Computed values

Crystal, Space group, Case, Theory, Distance between the Cu-Pd neighbours that the load stretches most (at 0% tensile strain) [Å], Distance between the Cu-Pd neighbours that the load stretches most (at 1% tensile strain) [Å], Distance between the Cu-Pd neighbours that the load stretches most (at 2.5% tensile strain) [Å], Distance between the Cu-Pd neighbours that the load stretches most (at 5% tensile strain) [Å], Distance between the Cu-Pd neighbours that the load stretches most (at 7.5% tensile strain) [Å]
intermetallic CuPd, Pm-3m, "stretched along [111], otherwise unconstrained", DFT (r2SCAN), 2.581, 2.607, 2.645, 2.710, 2.774